Simulation summary

Task: estimate the r²SCAN molecular dynamics result for the In primary knock-on atom (PKA) in As$_{2}$GaIn (CuAu-type ordered zincblende, As_4 first-neighbour shell, 144 atoms, T = 0 K, direction about 3° from [$\bar{1}$$\bar{1}$$\bar{1}$] and 67° to the closest bond, passing 2.1 Å from the As atom 4.3 Å ahead, one MD run with a 9.09 eV recoil) (remark: may be off, as a trajectory didn't conserve energy well).
Answer: Ga–In distance of closest approach in the simulation cell 2.69 Å and shortest In-In interatomic distance in the supercell during the trajectory 2.70 Å